Simulation summary

GeSi2 (space group #141), (101) surface plane, 15.2 Å film with H-terminated surfaces by DFT-PBEsol => valence band maximum below the vacuum level 4.49 eV
CsMnBiCl6 (space group #149), (11-20) surface plane, slab thickness = 3.4 Å by HISS => valence band maximum below the vacuum level 7.69 eV
Cs2PdS2 (space group Immm), (010) surface, 11.0 Å film by mTASK => valence band maximum below the vacuum level 3.38 eV
SrScCuSeTe2 (space group #63), (110) surface plane, slab thickness = 11.9 Å by rev-vdW-DF2 => valence band maximum below the vacuum level 4.74 eV
CsScGeBr6 (space group #149), (11-20) surface plane, slab thickness = 14.0 Å by DFT-PBEsol => valence band maximum below the vacuum level 6.35 eV
Cu2CrS4 (space group #121), ultrathin sheet, number of layers: 3 by r²SCAN+rVV10 => valence band maximum below the vacuum level 5.60 eV
cesium tetrahydroborate (CsBH4) (space group #216), (001) surface plane, slab thickness = 10.8 Å by HISS => valence band maximum below the vacuum level 7.84 eV
α-thorium(IV) chloride, (110) surface plane, slab thickness = 9.1 Å by DFT-r2SCAN => valence band maximum below the vacuum level 8.65 eV
tungsten dinitride (WN2) (space group #181), (10-11) surface plane, slab thickness = 15.8 Å by HISS => valence band maximum below the vacuum level 5.99 eV
Rb2MgCl2I2 (space group I4/mmm), (100) surface, 5.1 Å film by DFT-r2SCAN => valence band maximum below the vacuum level 5.95 eV
ordered Sn0.5Ge0.25Si0.25 (space group #164), (10-10) surface plane, 3.7 Å film with H-terminated surfaces by DFT (LDA) => valence band maximum below the vacuum level 4.48 eV
ordered In0.5Al0.5P0.5As0.5 (space group #25), (010) surface plane, slab thickness = 10.2 Å by DFT-HSE06 => valence band maximum below the vacuum level 5.54 eV
KLi2Sb, film with its surfaces parallel to the (010) planes, thickness: approx. 14 Å, indexing: ordered cell, substitution: Na for outermost Li by DFT-HSE06 => valence band maximum below the vacuum level 2.21 eV
GaBN2 (space group #156), (11-20) surface plane, slab thickness = 4.3 Å by DFT-HSE06 => valence band maximum below the vacuum level 5.88 eV
dibarium silicide (Ba2Si) (space group #62), (010) surface plane, slab thickness = 10.5 Å by DFT-PBEsol => valence band maximum below the vacuum level 2.21 eV
MgVI4, neutral I vacancy (next to 2 Mg and 1 V) in a sheet, 36-atom supercell by DFT-PBEsol => valence band maximum below the vacuum level 3.94 eV
strontium hexafluorogermanate (SrGeF6) (space group #225), (110) surface plane, slab thickness = 8.9 Å by DFT-r2SCAN => valence band maximum below the vacuum level 8.13 eV
Cu2ZrS3, neutral S vacancy (next to 2 Cu and 2 Zr) in a sheet, 36-atom supercell by DFT (LDA) => valence band maximum below the vacuum level 5.51 eV
Ag2AuVS4 (space group #121), (100) surface plane, slab thickness = 5.5 Å by HSEsol+SOC (remark: doubtful: this k-mesh is coarse for a metal) => valence band maximum below the vacuum level 6.26 eV
GeSbTe (space group #52), ultrathin sheet, number of layers: 2 by r²SCAN+D3(BJ) => valence band maximum below the vacuum level 5.19 eV
SnPt3S8 (space group P2/m), sheet, 1 layer by HSE06+D3 => valence band maximum below the vacuum level 6.79 eV
MgCdSSe (space group Pmn21), (100) surface, 4.2 Å film by DFT (LDA) => valence band maximum below the vacuum level 6.36 eV
InHBr (space group #12), (110) surface plane, slab thickness = 12.7 Å by optB88-vdW (remark: doubtful: the cells may differ in a second way, such as a distortion that only some of them made, so their differences needn't come from the stated change) => valence band maximum below the vacuum level 5.68 eV
Be2Zn3Se5 (space group #160), (11-20) surface plane, slab thickness = 7.7 Å by DFT-PBEsol => valence band maximum below the vacuum level 5.82 eV